Compound & Space group & System & Method & Result \\
\hline
S7 Sn3 Te1 Ti1 & #156 & selenium atom occupying a sulfur lattice site (site 2 of 7), 1 in 21 & MS-B86bl & density of states within about 0.4 eV of the Fermi level 0.290 states/eV per atom \\
Ca1 Cl1 Cs2 I3(010) surface & #71 & 12.1 Å film & PBEsol & electron affinity 1.66 eV \\
Bi2 O9 Si3 & #176 & selenium atom occupying an oxygen lattice site (next to 2 Si), 1 in 18 & HSE06 & calculated widest gap near the Fermi level 4.114 eV; calculated gap between filled and empty levels 4.114 eV \\
B1 Pd3 & #62 & gold atom occupying a palladium lattice site (14-fold site), 1 in 24 & r2SCAN & substitution energy 0.57 eV \\
Co1 Fe1 Pt2(100) surface & #139 & 3.8 Å film & PBEsol+SOC & density of states within about 0.2 eV of the Fermi level 1.071 states/eV per atom; largest spin moment on one atom 3.086 μB; largest orbital moment on one atom, in size 0.097 μB \\
Ga1 Pt6 Y1 & #123 & palladium atom occupying a platinum lattice site (next to 2 Ga, 8 Pt and 2 Y), 1 in 24 & HSE06 & density of states within about 0.4 eV of the Fermi level 0.483 states/eV per atom \\
In5 Te8 Zn1 & #5 & neutral indium vacancy (site 2 of 4), 28-atom cell, from the pure elements & SevenNet-0 (machine-learned potential) & defect formation energy 1.62 eV \\
Au1 Bi1 Sr2 & - & slab cut parallel to the (110) plane, about 8 Å thick, with Sb for the outermost Bi & r2SCAN & calculated smallest direct gap 0.382 eV \\
Al1 Ir2 Mg3 Y3 & #157 & palladium atom occupying an iridium lattice site, 1 in 6 & r2SCAN & substitution energy -0.15 eV \\
Co2 Ni2 Pd1(110) surface & #139 & 7.2 Å film & HISS & work function 4.45 eV \\
In3 Mg2 Mn1 S8 & #166 & - & PBEsol & density of states within about 0.4 eV of the Fermi level 0.170 states/eV per atom; spin polarisation near the Fermi level 65.45 %; largest spin moment on one atom 3.651 μB \\
Y2PdGe & Amm2 & - & MACE-MPA-0 (machine-learned potential) & bulk modulus 76 GPa \\